rhombohedral Na<sub>3</sub>Pm<sub>3</sub>HfS<sub>8</sub> [R-3m] / r²SCAN+rVV10 / Pm 5d orbital occupancy per atom 1.8 / Hf 5d orbital occupancy per atom 2.5 / S 3p orbital occupancy per atom 4.8 / VBM-referenced center of mass of the occupied S 3p partial DOS -1.56 eV
monoclinic Hg(PF<sub>6</sub>)Cl [C2] / r²SCAN+rVV10 / Hg 5d orbital occupancy per atom 9.9 / VBM-referenced center of mass of the occupied Hg 5d partial DOS -4.57 eV / P 3p orbital occupancy per atom 0.8 / VBM-referenced center of mass of the occupied P 3p partial DOS -6.44 eV / Cl 3p orbital occupancy per atom 5.4 / VBM-referenced center of mass of the occupied Cl 3p partial DOS -1.16 eV
BaCuCmTe3 [Cmcm] / r²SCAN+rVV10 / Ba 5p orbital occupancy per atom 6.0 / VBM-referenced center of mass of the occupied Ba 5p partial DOS -13.63 eV / Cu 3d orbital occupancy per atom 9.8 / VBM-referenced center of mass of the occupied Cu 3d partial DOS -2.11 eV / occupation number n_6d per Cm atom 2.1 / occupation number n_5f per Cm atom 7.2
rhombohedral RhPt<sub>3</sub>Sb<sub>8</sub> [R-3] / r²SCAN / Sb 5p orbital occupancy per atom 3.2 / normalized first moment of the occupied Sb 5p projected density of states about E<sub>F</sub> -3.10 eV
C4H12Cl4FeN [Pma2] / r²SCAN+rVV10 / C 2p orbital occupancy per atom 3.1 / VBM-referenced center of mass of the occupied C 2p partial DOS -4.58 eV / Cl 3p orbital occupancy per atom 5.5 / VBM-referenced center of mass of the occupied Cl 3p partial DOS -1.51 eV
Zn4GaAl [F-43m] / r²SCAN / Al 3p orbital occupancy per atom 2.7 / normalized first moment of the occupied Al 3p projected density of states about E<sub>F</sub> -4.22 eV
tetragonal ScHfZr<sub>2</sub>N [P4/mmm] / r²SCAN / Sc 3d orbital occupancy per atom 1.7 / normalized first moment of the occupied Sc 3d projected density of states about E<sub>F</sub> -1.00 eV / Hf 5d orbital occupancy per atom 2.8 / normalized first moment of the occupied Hf 5d projected density of states about E<sub>F</sub> -1.84 eV / Zr 4d orbital occupancy per atom 3.0 / normalized first moment of the occupied Zr 4d projected density of states about E<sub>F</sub> -1.60 eV
rhombohedral CuNiFe<sub>2</sub>Cr<sub>8</sub>S<sub>16</sub> [R3m] / r²SCAN / Cr 3d orbital occupancy per atom 4.7 / VBM-referenced center of mass of the occupied Cr 3d partial DOS -2.55 eV / S 3p orbital occupancy per atom 4.7 / VBM-referenced center of mass of the occupied S 3p partial DOS -3.67 eV
SrAl2(PO4)2F2 [P212121] / r²SCAN / F 2p orbital occupancy per atom 5.7 / VBM-referenced center of mass of the occupied F 2p partial DOS -3.67 eV
rhombohedral Fe<sub>3</sub>Ga<sub>2</sub> [R-3m] / r²SCAN / Fe 3d orbital occupancy per atom 6.8 / normalized first moment of the occupied Fe 3d projected density of states about E<sub>F</sub> -2.42 eV / Ga 4s orbital occupancy per atom 1.3 / normalized first moment of the occupied Ga 4s projected density of states about E<sub>F</sub> -6.57 eV / Ga 4p orbital occupancy per atom 2.3 / normalized first moment of the occupied Ga 4p projected density of states about E<sub>F</sub> -3.33 eV
triclinic Tb<sub>2</sub>Co(SO<sub>4</sub>)<sub>2</sub>(TeO<sub>3</sub>)<sub>2</sub> [P-1] / r²SCAN+U / Te 5p orbital occupancy per atom 1.9 / VBM-referenced center of mass of the occupied Te 5p partial DOS -4.42 eV / S 3p orbital occupancy per atom 1.2 / VBM-referenced center of mass of the occupied S 3p partial DOS -7.17 eV / O 2p orbital occupancy per atom 4.9 / VBM-referenced center of mass of the occupied O 2p partial DOS -3.42 eV
Mg4NiGa [I4/mcm] / r²SCAN / Ni 3d orbital occupancy per atom 9.1 / normalized first moment of the occupied Ni 3d projected density of states about E<sub>F</sub> -1.79 eV / Ga 4s orbital occupancy per atom 1.6 / normalized first moment of the occupied Ga 4s projected density of states about E<sub>F</sub> -6.73 eV / Ga 4p orbital occupancy per atom 3.6 / normalized first moment of the occupied Ga 4p projected density of states about E<sub>F</sub> -2.69 eV
PbIn6Cl8 [R-3] / r²SCAN+rVV10 / Pb 6s orbital occupancy per atom 1.9 / VBM-referenced center of mass of the occupied Pb 6s partial DOS -6.59 eV / Pb 6p orbital occupancy per atom 1.3 / In 5s orbital occupancy per atom 1.8 / VBM-referenced center of mass of the occupied In 5s partial DOS -2.22 eV / In 5p orbital occupancy per atom 0.9
monoclinic C<sub>8</sub>H<sub>6</sub>FKO<sub>3</sub> [P2<sub>1</sub>/c] / r²SCAN+rVV10 / K 3p orbital occupancy per atom 6.0 / VBM-referenced center of mass of the occupied K 3p partial DOS -11.50 eV / H 1s orbital occupancy per atom 0.7 / VBM-referenced center of mass of the occupied H 1s partial DOS -5.75 eV / C 2p orbital occupancy per atom 2.6 / VBM-referenced center of mass of the occupied C 2p partial DOS -5.11 eV
hexagonal La<sub>3</sub>RhAl<sub>3</sub>Si<sub>2</sub> [P-62m] / r²SCAN / La 5d orbital occupancy per atom 2.3 / normalized first moment of the occupied La 5d projected density of states about E<sub>F</sub> -2.46 eV / La 4f orbital occupancy per atom 0.2 / normalized first moment of the occupied La 4f projected density of states about E<sub>F</sub> -1.86 eV / Rh 4d orbital occupancy per atom 8.3 / normalized first moment of the occupied Rh 4d projected density of states about E<sub>F</sub> -2.67 eV
TaWC [P3m1] / r²SCAN / Ta 5d orbital occupancy per atom 3.9 / normalized first moment of the occupied Ta 5d projected density of states about E<sub>F</sub> -3.68 eV / W 5d orbital occupancy per atom 4.8 / normalized first moment of the occupied W 5d projected density of states about E<sub>F</sub> -3.66 eV / C 2p orbital occupancy per atom 3.3 / normalized first moment of the occupied C 2p projected density of states about E<sub>F</sub> -5.83 eV
cubic WTeO<sub>6</sub> [Fm-3m] / r²SCAN / O 2p orbital occupancy per atom 5.0 / VBM-referenced center of mass of the occupied O 2p partial DOS -2.86 eV
Ba2Ge5N8 [Pmn21] / r²SCAN / N 2p orbital occupancy per atom 4.4 / VBM-referenced center of mass of the occupied N 2p partial DOS -2.86 eV
CeLu3Ru3 [R3m] / r²SCAN / Lu 4f orbital occupancy per atom 14 / normalized first moment of the occupied Lu 4f projected density of states about E<sub>F</sub> -4.53 eV / Ru 4d orbital occupancy per atom 7.4 / normalized first moment of the occupied Ru 4d projected density of states about E<sub>F</sub> -2.21 eV
monoclinic Tl<sub>3</sub>Nd<sub>2</sub>YTe<sub>6</sub> [C2/m] / r²SCAN+rVV10 / Tl 6s orbital occupancy per atom 1.9 / VBM-referenced center of mass of the occupied Tl 6s partial DOS -5.33 eV / Tl 6p orbital occupancy per atom 1.0 / Nd 5d orbital occupancy per atom 1.9 / Y 4d orbital occupancy per atom 1.8 / Te 5s orbital occupancy per atom 1.7
Ni9Ga2As [P4/mmm] / r²SCAN / Ni 3d orbital occupancy per atom 8.8 / normalized first moment of the occupied Ni 3d projected density of states about E<sub>F</sub> -2.03 eV / Ga 4s orbital occupancy per atom 1.3 / normalized first moment of the occupied Ga 4s projected density of states about E<sub>F</sub> -7.48 eV / Ga 4p orbital occupancy per atom 2.5 / normalized first moment of the occupied Ga 4p projected density of states about E<sub>F</sub> -4.41 eV
tetragonal V<sub>8</sub>Sn [I4/mmm] / r²SCAN / V 3d orbital occupancy per atom 4.0 / normalized first moment of the occupied V 3d projected density of states about E<sub>F</sub> -1.45 eV / Sn 5s orbital occupancy per atom 1.4 / normalized first moment of the occupied Sn 5s projected density of states about E<sub>F</sub> -8.42 eV / Sn 5p orbital occupancy per atom 3.2 / normalized first moment of the occupied Sn 5p projected density of states about E<sub>F</sub> -3.59 eV
Nb2Ru5SiB2 [P4/mbm] / r²SCAN / B 2p orbital occupancy per atom 2.4 / normalized first moment of the occupied B 2p projected density of states about E<sub>F</sub> -4.56 eV
tetragonal Y<sub>5</sub>CuZn<sub>4</sub> [P4/mmm] / r²SCAN / Y 4d orbital occupancy per atom 2.5 / normalized first moment of the occupied Y 4d projected density of states about E<sub>F</sub> -1.80 eV / Cu 3d orbital occupancy per atom 9.7 / normalized first moment of the occupied Cu 3d projected density of states about E<sub>F</sub> -3.14 eV / Zn 3d orbital occupancy per atom 9.9 / normalized first moment of the occupied Zn 3d projected density of states about E<sub>F</sub> -7.21 eV